[r2SCAN+rVV10] clean GaAs(001)-c(4×4)β, strained by +3.0% in its plane, neutral Sb atom on As's site, 1.35 nm² cell: average antimony–host bond length in the first atomic layer of the surface = 2.71 angstrom, mean length of the Sb atom's bonds to the host (in the second atomic layer (a fourfold site next to two anions)) = 2.69 Å, mean length of the Sb atom's bonds to the host (in the second atomic layer (a threefold site next to one anion)) = 2.68 Å, average antimony–host bond distance in the fourth atomic layer = 2.66 angstrom, mean bond length ⟨d(Sb–host)⟩ for Sb at a site in the 6th atomic layer = 2.61 angstrom, mean length of the Sb atom's bonds to the host (in the eighth atomic layer) = 2.62 Å
[PBEsol on HSE06 geometries] beta-Si3N4 (space group P63/m), interstitial Ir, charge 0, spin 1/2, about C1 symmetry, nucleus: N with 3 Si at 1.74 to 1.79 Å and 1 Ir at 2.43 Å, 2.43 Å from the atom with the most spin: isotropic hyperfine parameter A_iso of ¹⁴N = 27.6 MHz, axial part b of the ¹⁴N hyperfine interaction (A∥ = a_iso + 2b) = 7.36 MHz, CQ(¹⁴N) = -1.14 MHz, spin-up minus spin-down electron count in the atom's Voronoi cell = 0.143 electrons
[rev-vdW-DF2] clean rutile SnO2(110), ordered monolayer of the phosphonic acid C6H2F5O3P (R-PO(OH)2 → RPO3H* + H*, R = pentafluorophenyl, H* on a surface anion), 2.33 molecules per nm², 1 per cell (remark: this kind of calculation missed its lab check; sensitive to the slab's thickness; such changes were mostly too negative; protons moved, so the layer isn't quite the equation's product): ΔWF upon coating (vacuum-level offset, band bending not included) = -0.03 eV
[r2SCAN+rVV10] isolated Al adatom on Au(111) under 1.5% biaxial compressive strain (remark: this method missed its lab check on metal adatoms): ΔE_ads from the free atom (negative = exothermic) = -3.564 eV
[HSE06 ΔSCF on r2SCAN+rVV10 geometries] hydroxylated wurtzite ZnO(10-10), with 3.0 terminal OH, 3.0 bridging OH and 3.0 H2O per nm², Ta atom (in C8H24N4Ta; bonded to 4 N, and to O of the surface) of the adsorbed product of the step O-H* + Ta(NMe2)5 → O-Ta(NMe2)4* + HNMe2, coverage 0.75 per nm² (remark: not checked against measurements; the product may have lower forms; less sure for a transition metal in a compound): chemical shift of the Ta 4f7/2 binding energy relative to Ta bonded to 5 N in gaseous Ta(NMe2)5 = -0.30 eV
[HSE06 on r2SCAN geometries] amorphous indium gallium zinc oxide with an atomic ratio of In:Ga:Zn = 2:1:3, Ga atom (bonded to 4 O; 2.97 Å from the defect) at interstitial H (charge -1; as a hydroxyl; nearest metals Zn at 2.4 Å, Zn at 2.5 Å, Ga at 2.5 Å, In at 2.8 Å and Ga at 3.0 Å) (remark: such values missed their lab check; a learned potential made the glass; metals trap two of the electrons, and in HSE06 such forms are almost never as stable as charge +1; includes a lasting rearrangement of the glass): ⁷¹Ga C_Q = 14.5 MHz
[LAK ΔSCF on r2SCAN geometries] amorphous indium gallium zinc oxide with an atomic ratio of In:Ga:Zn = 3:2:1, O atom (neighbours Ga at 1.90 Å (which has 4 O), In at 2.28 Å (5 O), In at 2.34 Å (6 O), In at 2.35 Å (5 O); 2.48 Å from the defect) at an O vacancy (charge 0; the missing O was bonded to 4 In; nearest metals In at 1.7 Å, In at 2.1 Å, In at 2.1 Å, In at 2.3 Å and Ga at 3.3 Å) (remark: not checked against measurements; a learned potential made the glass): O 1s core-level binding energy shift relative to the O average in the defect-free film = -0.25 eV
[r2SCAN on r2SCAN+rVV10 geometries] 0.25 ML O(fcc)/Ir(111)-(2×2), surface Ir atom (bonded to 9 Ir, and to Cl of the adsorbate; 1.2 Å below the adsorbate-free surface's top heavy atom) beside intact adsorbed AlMeCl2, coverage 0.98 per nm² (remark: at best metastable, as a reacted form is lower): ground-state Bader charge of Ir = 0.08 e, final-state Bader charge of Ir, including the core-hole charge = -0.08 e
[ωB97M-V//ωB97X-D3(BJ)] the gas-phase dissociation Fe(CO)3(PF3)⁻ → Fe(CO)2(PF3)⁻ + CO (remark: not checked against measurements; the double hybrid and the other functionals disagree; a ground state's spin is unsure): 0 K dissociation energy = 1.95 eV
[LAK ΔSCF on r2SCAN geometries] amorphous indium gallium zinc oxide with an atomic ratio of In:Ga:Zn = 1:2:1, O atom (neighbours Ga at 1.85 Å (which has 4 O), Ga at 1.92 Å (5 O), In at 2.06 Å (4 O)), defect-free, quenched sample 6 (remark: not checked against measurements; a learned potential made the glass): O 1s core-level binding energy shift relative to the O average in the defect-free film = 0.05 eV
[r2SCAN+rVV10] Ta3N5 with an amorphous structure, reaction Ta-N + H2S → Ta-SH + H-N of one molecule with one Ta-N bond, at one 2.09 Å bond picked as typical, with the attacked Ta bonded to 5 N, and the leaving N to 4 Ta at angles of 97°, 99° and 148° to the bond, in the product (remark: a learned potential made the glass; other bonds change too; the attacked bond doesn't fully break): Bader effective charge of the Ta being attacked = 2.47 e, Bader charge of the leaving nitrogen = -1.58 e, QTAIM charge of the molecule's S atom = -0.50 e, partial charge (Bader) on the transferred H = 0.45 e
[r2SCAN ΔSCF] cubic diamond (C), N_{C}-Ge_{C}, charge +1, atom: Ge with 3 C at 1.76 Å and 1 N at 1.79 Å, part of the defect (remark: such values missed their lab check; one k-point can split like atoms by about 0.3 eV): Ge 2p core-level binding energy shift relative to substitutional Ge on the C site in charge state 0 = 1.75 eV, Ge 2p initial-state CLS vs. Ge_C (q = 0) = 1.63 eV, core-hole screening contribution to the Ge 2p binding-energy shift with respect to substitutional Ge_C with charge 0 = 0.12 eV
[HSE06] 4H-SiC, defect pair of substitutional vanadium on the silicon site and silicon on the carbon site, 4H polytype, charge +2, spin 1/2, on the hexagonal site of C and the hexagonal site of Si, about Cs symmetry, nucleus: Si with 4 C at 1.88 to 1.90 Å, 3.59 Å from the atom with the most spin, mean of 2 alike (remark: rough, as it's sensitive to the k-mesh; the isotropic part lacks core polarization): ²⁹Si isotropic hyperfine coupling constant = -8.61 MHz, ²⁹Si anisotropic hyperfine parameter b (with A∥ = a + 2b) = -0.80 MHz
[LAK on r2SCAN geometries] glassy Ga2O3, Ga atom (bonded to 4 O; to 5 O without the defect; 2.19 Å from the defect) at an O vacancy holding two H (charge 0; as two H on metals; the missing O was bonded to 3 Ga; nearest metals Ga at 1.9 Å, Ga at 2.2 Å, Ga at 2.6 Å, Ga at 2.7 Å and Ga at 2.9 Å) (remark: such values missed their lab check; a learned potential made the glass): ⁷¹Ga C_Q = 28.5 MHz
[r2SCAN on HSE06 geometries] HfZrO4 (space group Pc), F_{O}-F_{O}, polar orthorhombic phase, Hf and Zr in alternate (001) planes, charge +1, spin 1/2, on the O site with 1 Hf and 2 Zr at a mean 2.11 Å and the O site with 2 Hf and 1 Zr at a mean 2.11 Å, about C1 symmetry, nucleus: Zr with 5 O at 2.13 to 2.22 Å and 2 F at 2.18 to 2.33 Å, with the most spin (remark: hardly checked against measurements for such a metal; this charge is never the stable one; much of the isotropic part may be the PAW potential's error; the isotropic part is numerically unsure by about 3 MHz; the orbital term is left out, and may be large; the isotropic part lacks core polarization; in a test radical the isotropic part was over 25% off the all-electron value): isotropic component of the ⁹¹Zr hyperfine tensor = 78.7 MHz
[ωB97M-V/SMD//B3LYP-D4] Ge–Ge bond scission in the Ge model cluster Ge(OH)F2–GeH3 by F⁻(aq), 3 further explicit waters, etchant at 1 mol/L, an alternative to the lowest path found, associative path (remark: this method missed its lab check; the vibrations don't confirm a saddle; ωB97M-V's barriers for Ge and SiGe are far above those from measured etch rates): Gibbs free energy barrier at 25 °C (largest rise from the reactants or any preceding minimum) = 140.7 kJ/mol
[r2SCAN+rVV10] hydroxylated anatase TiO2(001), with 4.7 terminal OH per nm², C atom (bonded to H and 2 C; one of 4 alike) of intact adsorbed benzotriazole, coverage 0.78 per nm² (remark: the real surface's full reconstruction is left out): internuclear distance of the carbon-hydrogen bond = 1.08 angstrom, minimum bond distance r_min(C–C) = 1.38 angstrom, longest C–C bond length = 1.40 angstrom, z coordinate relative to the highest non-hydrogen atom of the slab without adsorbate = 2.7 angstrom
[HISS] zinc-blende InP (space group F-43m), Re on In's site, net spin 1 μB at charge +1 and 0 μB at charge 0: generalized coordinate change ΔQ, charge states +1/0 = 1.41 amu^½ Å, maximum atomic displacement between charge states +1 and 0 = 0.04 angstrom
[RPBE on r2SCAN geometries] WN (space group Pm-3m), Pt_{i} defect (remark: not checked against measurements; it pushes an atom of W off its site): dissolution energy of Pt, referenced to bulk Pt = 3.99 eV
[r2SCAN+rVV10] p(2×2) asymmetric-dimer reconstruction of clean Ge(100), C atom (in C8H13Pt; bonded to H, 2 C and Pt; one of 4 alike) of reacted Pt(MeCp)Me3 (split into C8H13Pt (on Ge) and CH3 (on Ge)), coverage 0.78 per nm² (remark: other products may be lower): internuclear distance of the carbon-hydrogen bond = 1.08 angstrom, minimum bond distance r_min(C–C) = 1.42 angstrom, longest C–C bond length = 1.43 angstrom, internuclear distance of the carbon-platinum bond = 2.37 angstrom, z coordinate relative to the highest non-hydrogen atom of the slab without adsorbate = 3.5 angstrom
[HSE06 ΔSCF on r2SCAN+rVV10 geometries] hydroxylated monoclinic HfO2(-111), with 2.3 terminal OH and 2.3 bridging OH per nm², surface O atom (bonded to H and Hf, and to Hf of the adsorbate; accepting an H bond from O; 0.1 Å above the adsorbate-free surface's top heavy atom) beside intact adsorbed Hf(OiPr)4, coverage 0.57 per nm² (remark: its lab check passed, but had no case like this): O 1s BE (vs. E_vac of the adsorbate-free surface, one-point calibration to experiment) = 536.75 eV, O 1s binding energy shift relative to the substrate peak = 1.55 eV
[HSE06] an O vacancy with added H near the interface of amorphous HfO2 on amorphous Al2O3, 5.0 Å into the amorphous Al2O3 from interface 1 (remark: one site in one model; the defect moves or rebonds away from this site; an unsure charge correction; a lower structure may be missing; the passivant doesn't stay bonded at the defect; not checked against measurements): binding energy Eb referenced to an isolated H atom, positive for a bound state, with the defect charge unchanged at +2 = -0.72 eV
[r2SCAN+rVV10//rev-vdW-DF2] splitting of AlH(CH3)2F* into AlH(CH3)F* + CH3* on the mixed aluminum/ruthenium-terminated RuAl(110) surface (remark: the same calculation in rev-vdW-DF2 missed its lab check; the slab's lower magnetic state isn't used): reaction barrier measured from the adsorbed reactant = 0.28 eV
[r2SCAN+rVV10] rock-salt MgO with 4 Be for Mg in 16 formula units, one quasi-random cell, (001) film clamped to the lattice of TiN, space group P1, pseudocubic axes a ≤ b (remark: not checked against measurements; the film keeps a shear from its dopants' order; includes local shifts around the defects): P_ion (formal charges) = 53.0 μC/cm²